r2SCAN with HSE06 band edges run on Cd1 Cu2 S4 Si1 in Pmn21, V_Cd center, growth conditions giving the lowest defect formation energy (remark: further charges may be stable) finished: formation energy at the VBM for charge state -1 = 2.38 eV, formation energy at the VBM for charge state -2 = 2.78 eV
r2SCAN run on In0.75Sc0.25NbO4 in P2/c, random solid solution finished: volume per atom = 12.0 Å³/atom
r2SCAN run on Ni3Sn4 in R-3m, (01-12) surface, ending in Sn over Sn finished: out-of-plane displacement of outer tin atoms (positive away from the slab centre) = -0.14 Å
HSE06 run on Ba2 O6 Sr1 U1 in R-3, V_Ba center (remark: The perfect crystal gains by a distortion that a defect or a carrier set off in another calculation, so it is probably unstable at 0 K, and these numbers are for the undistorted form) finished: (0/2−) CTL above the VBM = 0.91 eV, (0/2−) CTL below the CBM = 3.31 eV
r2SCAN run on As1 Co2 N1 Y1(100) slab in Cmcm, terminated by As1 Co2 N1 Y1 over As1 Co2 N1 Y1 finished: average surface stress (f_xx + f_yy)/2 (positive in tension) = 0.4 N/m
r2SCAN run on pavonite (AgBi3S5), (11-1) surface plane, terminated by S over BiS finished: average surface stress (f_xx + f_yy)/2 (positive in tension) = 0.3 N/m
r2SCAN run on Si2BAs in I-42d, (001) surface, ending in 2 Si over BAs finished: WF = 5.20 eV
r2SCAN with HSE06 band edges run on Li2CN2 (lithium cyanamide) in I4/mmm, Ca_Li center finished: unpaired-spin count for q = +1 = 0.00, unpaired-spin count for q = 0 = 1, unpaired-spin count for q = -1 = 0.00
r2SCAN with HSE06 band edges run on Al1 B1 Cu2 S4 in I-4, V_Cu center, Wyckoff position 2c at (0, 0.5, 0.25) finished: (0/1−) CTL above the VBM = 0.19 eV, (0/1−) CTL below the CBM = 2.81 eV
r2SCAN run on Sc6Mg3O in R-3m, (0001) surface, ending in 3 Sc over Sc3Mg3 finished: WF = 3.69 eV
r2SCAN with HSE06 band edges run on Cs(NH3)NH2 in Pnma, Cs vacancy (remark: further charges may be stable) finished: (0/1−) CTL above the VBM = 1.65 eV, (0/1−) CTL below the CBM = 2.28 eV
r2SCAN with HSE06 band edges run on Al1 Ca3 N3 in P21/c, N_i center (remark: further charges may be stable) finished: (3+/1+) CTL above the VBM = 0.42 eV, (3+/1+) CTL below the CBM = 3.22 eV, (1+/0) CTL above the VBM = 1.06 eV, (1+/0) CTL below the CBM = 2.58 eV, (0/1−) CTL above the VBM = 1.36 eV, (0/1−) CTL below the CBM = 2.28 eV